DFT results

CaIn7 (Fm-3m, no. 225) by PBEsol with the coupling to phonons => electronic heat capacity coefficient γ_el 18.25 mJ/(mol K²)
Sc4Ni2InSi4 (C2/m, no. 12) by PBEsol with the coupling to phonons => electronic heat capacity coefficient γ_el 10.48 mJ/(mol K²)
MgSc2S3 (P-3m1, no. 164) by PBEsol with the coupling to phonons => electronic heat capacity coefficient γ_el 8.76 mJ/(mol K²)
Er3Ni2Ga4 (P-6, no. 174) by PBEsol with the coupling to phonons => electronic heat capacity coefficient γ_el 13.41 mJ/(mol K²)
Sc5SeS4 (R-3m) by PBEsol with the coupling to phonons => electronic heat capacity coefficient γ_el 22.32 mJ/(mol K²)
MgTi4N5 (Immm) by PBEsol with the coupling to phonons => electronic heat capacity coefficient γ_el 11.34 mJ/(mol K²)
ZrTi3N4 (Cmmm, no. 65) by PBEsol with the coupling to phonons => electronic heat capacity coefficient γ_el 12.99 mJ/(mol K²)
In2Ga (I4/mcm, no. 140) by PBEsol with the coupling to phonons => electronic heat capacity coefficient γ_el 5.83 mJ/(mol K²)